Calculated properties

compound & symmetry & system & theory & result \\
\hline
TaON & Pca21 & - & DFT-r2SCAN & crystal density 10.07 g/cc; energy relative to the most stable decomposition products 101 meV atom⁻¹; cohesive energy 7.27 eV/atom \\
NaV₄O₁₀F & Fmm2, #42 & temperature: 300 & Boltzmann equation in PET-MAD, on a structure that the potential relaxed and DFT didn't & relative coherence contribution to the lattice thermal conductivity at 300 K (BTE, machine-learned potential) 33.00 %; Γ_4ph/Γ_total of heat-carrying modes (300 K, BTE, ML potential) 21.0 %; MFP below which phonons contribute 50% of κ_lat at 300 K (ML potential, BTE) 2.6 nm; κ_lat (a axis, 300 K, MLIP-BTE) 1.67 W/m-K; MLIP-based phonon thermal conductivity in the b direction at 300 K from Boltzmann transport theory 0.73 W/m-K; phonon thermal conductivity along the c axis at 300 K from the BTE with an ML potential 2.02 W/m-K \\
LaNiBi & F-43m, #216 & compare: mixture & BEEF-vdW & formation energy calculated with the BEEF-vdW functional -0.669 eV/atom; BEEF-vdW ensemble standard deviation of the formation energy 0.137 eV/atom; ensemble uncertainty of the reaction energy for formation from the competing phases 65 meV atom⁻¹; share of ensemble functionals that energetically favor it over the mixture of competing phases 43 % \\
HfZrCu & C2/m, #12 & (110) facet & DFT-r2SCAN & E_surf 2.11 J m-2 \\